crystal	symmetry	case	method	remark	result
CuHg2AlS4	I-4	N on S's site	r2SCAN with HSE06 band edges	-	unpaired-electron count n_unp at a net charge of +2 1; unpaired-electron count n_unp at a net charge of +1 0.00; unpaired-electron count n_unp at a net charge of -1 0.00
beta-LaSc3(BO3)4	R32	(11-23) surface, ending in O over 2 O and B, from the bulk band edges	r²SCAN	-	electron affinity (EA) 1.60 eV
La3MgAlS7	P63	(11-20) surface, ending in La over LaS2	r²SCAN	-	E_surf 0.79 J/m^2
InLaS3	Pnma	In self-interstitial (In_i), in the growth that favours it most	r2SCAN with HSE06 band edges	further charges may be stable	energy of formation for net charge +3 with the electron chemical potential at the VBM -0.23 eV; energy of formation for net charge +1 with the electron chemical potential at the VBM 1.99 eV